Calculated properties

formula; symmetry; functional; formation energy [eV/atom]
cubic RuRhP; F4̄3m, no. 216; PET-OMAD-S (machine-learned potential); -0.59